Calculated properties

When Zn16O15N (Cm) is calculated with B3LYP, the calculated band gap E_g is 1.86 eV.
We ran r2SCAN on tetragonal SnTh2N2 (001) (I4/mmm, #139) and found that its surface energy γ is 0.89 J m-2.
When orthorhombic AgCu2Y6 (100) (Immm, #71) is calculated with r2SCAN+rVV10, the surface energy γ is 1.29 J m-2.
We ran r2SCAN on the (201) surface of Zr3TiC4 (Cmmm) and found that its workfunction is 4.10 eV.
When BiGaO4 (Cmmm) is calculated with r2SCAN, with faces that a learned potential relaxed and DFT didn't, the 5 nm particle formation energy from slabs optimized with a machine learning potential rather than DFT is -1.267 eV/atom.
When orthorhombic Ti3HfN2 (031) (Amm2, #38) is calculated with PBEsol, the surface energy γ is 2.41 J m-2.
When Sc3Pt5 (P-62m) is calculated with r2SCAN, the formation energy from the elements is -1.19 eV/atom.
When orthorhombic CuK2P (Cmcm, #63) is calculated with r2SCAN, the bulk modulus B_0 is 26 GPa.
When hexagonal GaInZn2O5 (P63/mmc, #194) is calculated with r2SCAN, the volumetric mass density is 6.20 g/cm³, the energy relative to competing phases is 16 meV/atom and the cohesive energy E_c is 4.28 eV/atom.
When trigonal Ge2Te3 (P-31m, #162) is calculated with HSE06, the calculated smallest direct band-gap energy E_g,dir is 0.90 eV.
When monoclinic TaMnLaSrO6 (Pc, #7) is calculated with r2SCAN, the formation energy from the elements is -3.18 eV/atom.
We ran G0W0 with the Bethe-Salpeter equation (from r2SCAN) on Sr2GaTaO6 (I4/m) and found that its calculated G0W0+BSE optical gap is 5.42 eV, its G0W0-BSE energy of the first direct exciton is 5.42 eV and its calculated excitonic binding energy entering the optical bandgap is 0.94 eV.
We ran r2SCAN on hexagonal RhHfGe (P-62m, #189) and found that its formation energy from the elements is -0.93 eV/atom.
When the (100) surface of CaLa2GeO6 (P21/c) is calculated with r2SCAN, the surface energy γ is 1.06 J m-2.
When monoclinic Cr2Sm2C3 (C2/m, #12) is calculated with r2SCAN, the formation energy from the elements is -0.29 eV/atom.
We ran the study of a defect (r2SCAN, against HSE06's band edges) on interstitial chromium in tetragonal Cd2GeSiP4 (I-4, #82) and found that its defect formation enthalpy at mid-gap E_F under the growth conditions most favourable to the defect is 2.34 eV and its formation energy of the interstitial with the Fermi level at midgap, referenced to the pure element is 1.52 eV.
When KZnScTe3 (Cmcm) is calculated with HSE06, the calculated band gap E_g is 1.69 eV.
We ran r2SCAN on a neutral carbon vacancy in orthorhombic Ti2HfC3 (Immm, #71) (C-rich) and found that its formation enthalpy is 0.78 eV.
We ran r2SCAN on cubic Pt3LaSe4 (Pm-3n, #223) and found that its average volume per atom is 21.9 Å3/atom.
We ran r2SCAN on orthorhombic Ir2MoTi3 (Cmmm, #65) and found that its formation energy from the elements is -0.81 eV/atom.
We ran PBEsol against the same mixture relaxed again on orthorhombic Ti2Ge3Si (C2221, #20) (compare: mixture) and found that its ΔE vs. competing-phase mixture (PBEsol) is -30 meV/atom.
We ran HSE06 on orthorhombic Ti2NdLiO6 (Pmc21, #26) and found that its formation energy from the elements is -3.19 eV/atom.
When chalcopyrite GaAgSe2 (I-42d, #122) is calculated with HSE06, the calculated smallest direct band-gap energy E_g,dir is 1.39 eV, the calculated band gap including spin-orbit coupling is 1.33 eV, the volumetric mass density is 5.54 g/cm³ and the energy relative to competing phases is -64 meV/atom. Experiment gives it a band gap of 1.8 eV (chalcopyrite, 298 K), a band gap of 1.8 eV (chalcopyrite, 298 K, direct) and a density of 5.84 g/cm³ (chalcopyrite, X-ray).
We ran r2SCAN on monoclinic ZnCu2SiTeS3 (001) (Cm, #8) (remark: may be polar) and found that its surface energy γ is 0.94 J m-2.
We ran r2SCAN on orthorhombic Hf4YN6 (Cmcm, #63) and found that its formation energy from the elements is -1.99 eV/atom.
When rhombohedral Sn5Te4Se (R-3m, #166) is calculated with vdW-DF-cx, the net spin moment is 0.00 μ_B/atom.
When rhombohedral PbGe2I6 (0001) (R-3m, #166) is calculated with r2SCAN+rVV10, the ionisation energy is 6.13 eV.
We ran r2SCAN on tetragonal HfTe4 (P4/mcc, #124) and found that its average volume per atom is 32.4 Å3/atom.
When the (101) surface of Ca2Al2Sn2O9 (Pbcn) is calculated with r2SCAN, the surface energy γ is 1.77 J m-2.
When rhombohedral MoZnO2 (R-3m, #166) is calculated with r2SCAN+U, the volumetric mass density is 5.97 g/cm³, the energy relative to competing phases is 293 meV/atom and the DOS at the Fermi level is 0.15 per eV per atom.
When Tl3YS3 (P21/m) is calculated with HSE06, the calculated band gap E_g is 1.88 eV.
We ran r2SCAN on tetragonal CdPd2Pr2 (P4/mbm, #127) and found that its average volume per atom is 24.1 Å3/atom.